Simulation summary

rev-vdW-DF2 predicts that tetragonal Sb2RuCoO6 (P4mm) has a cell length a of 3.747 Å, a lattice parameter c of 9.156 Å, a theoretical density of 6.454 g/cm³, a mean nearest-neighbor separation of 1.989 Å, a shortest Co–neighbor distance in the first coordination shell of 1.872 Å and a longest Co–X distance (X = first-shell neighbor) of 2.029 Å.
DFT (PBEsol) gives tetragonal Cu4GaAsO8 (I-4m2) a net spin moment of 0.25 μ_B/atom.
r2SCAN meta-GGA gives tetragonal Co5Ge2Si3 (P4/mmm) a DOS near EF (about ±0.2 eV) of 0.314 states/eV per atom, a spin polarisation near the Fermi level of -12.75 % and a highest spin moment of any atom of 0.894 Bohr magnetons.
HSE06 hybrid DFT gives a 2D sheet of MgCdCl4 (in the MgZnCl4 lattice) a calculated Eg of 5.91 eV.